crystal & space group & system & theory & remark & result \\
\hline
isolated As⁰–Mo⁰ atom pair & - & ΔE = E$_{pair}$ − ΣE_atom, lowest electronic state identified & scalar-relativistic ωB97M-V & not checked against measurements & two-body interaction energy at 2.2 Å separation -2.172 eV \\
cubic Cu & Fm$\bar{3}$m, #225 & substitutional Cl atom (Cl$_\text{Cu}$), supercell with 108 lattice sites & r²SCAN & so small an offset may be numerical & distance of the chlorine atom from its nominal lattice position 0.04 Å \\
vacancy-compensated Ba-doped Pca2₁ ZrO$_{2}$, Ba on 3.12% of cation sites and vacancies on 1.56% of O sites & - & no applied stress, Zr$_{31}$BaO$_{63}$ quasirandom supercell (one configuration), homogeneous reversal via polar-spacer layer interchange & r2SCAN+rVV10 & not checked against measurements & ΔE$_{sw}$ (switching barrier) 51.9 meV per formula unit; relative energy of the reversed state (initial state = 0, dopants not redistributed) 28.7 meV per formula unit; P$_{s}$ = ΔP/2 along the c axis 48.2 μC/cm² \\
fluorinated β-Ga2O3(010), with 11.6 F per nm² & - & ligand transfer F* + GaCl3 → Cl* + GaFCl2, which hands Cl to a top Ga atom (originally bonded to 3 F and 2 O), 1.37 nm² cell & HSE06-D3(BJ)//r2SCAN+rVV10 & r2SCAN+rVV10 missed its lab check on barriers; a higher saddle may lie on the way; a lower path may exist; the ligand ends on another atom; the surface is metastable, as it has a lower form & effective activation energy E$_{a}$,eff (largest uphill climb from any state to a later one, desorption included) 1.86 eV \\
RuCl(CO) adsorbed on Al-terminated RuAl(100) precovered with 5.6 I per nm² & - & 1.07 nm² of surface per periodic cell & rev-vdW-DF2 & - & shortest Ru–Al bond length between adsorbate and surface 2.46 Å; shortest O–Al bond length between adsorbate and surface 1.93 Å; shortest Cl–Al bond length between adsorbate and surface 2.30 Å; Ru–C bond length in the adsorbate 1.75 Å; C–O bond length in the adsorbate 1.22 Å; Ru–Cl bond length in the adsorbate 2.45 Å \\
atomic zinc adsorbed on molybdenum (110) with zinc preadsorbed at 14.3 atoms/nm² & - & 1.12 nm² of surface per periodic cell & rev-vdW-DF2 & - & net Bader charge of the adsorbate 0.01 e; work-function difference between the surface with and without the adsorbate -0.18 eV; top harmonic vibrational frequency of the adsorbed species 104 cm^-1 \\
reaction Ge(SiH$_{3}$)$_{3}$-H + F⁻ (Ge-H cleavage, aqueous, SiGe cluster model) & - & 3 extra explicit H2O, [etchant] = 1 M, direct, adduct-free alternative to the lowest pathway found & ωB97M-V/C-PCM//B3LYP-D4 & this method missed its lab check; ωB97M-V's barriers for Ge and SiGe are far above those from measured etch rates & ΔG‡(25 °C, largest rise from reactants or any earlier minimum) 193.7 kJ mol⁻¹ \\
electron-induced loss of a singly charged iodine cation from gas-phase MoCl$_{4}$I leaving neutral MoCl$_{4}$ and 2 free electrons & - & - & CCSD(T)//ωB97X-D3(BJ) & not checked against measurements; some of this molecule's thresholds have a large triples correction; includes a large, rough spin-orbit shift & 0 K thermochemical limit for the reaction 10.90 eV \\